Simulation summary

Q: What does DD-r2SCAN give for cadmium at an interstitial site in c-silicon (spin state with total moment 1 μB for defect charge +1 and 0 μB for defect charge 0, metastable form of the defect at charge 0) (remark: one charge is never the lowest (negative U); such barriers missed their lab check, and real ones can be far lower)?
A: The Marcus activation energy for electron capture by the defect in charge state +1 is 2.41 eV.

Q: What does DD-r2SCAN give for a vacant oxygen site in hafnium dioxide (Pca2_1) (O site, CN = 4 (Hf), d_avg = 2.18 Å, M = 0 μB (q = 0), 1 μB (q = -1)) (remark: such barriers missed their lab check, and real ones can be far lower)?
A: The Marcus activation energy for electron capture by the defect in charge state 0 is 0.02 eV.

Q: What does DD-r2SCAN give for molybdenum at an interstitial site in wurtzite gallium(III) nitride (spin state with total moment 0 μB for defect charge +4 and 1 μB for defect charge +3, metastable form of the defect at charge +3) (remark: a lower electronic state was found; such barriers missed their lab check, and real ones can be far lower)?
A: The Marcus activation energy for electron capture by the defect in charge state +4 is 0.46 eV, the classical hole-capture energy barrier from the crossing of the configuration-coordinate curves, initial charge +3 is 0.00 eV and the Marcus barrier for hole capture in charge state +3 is 0.00 eV.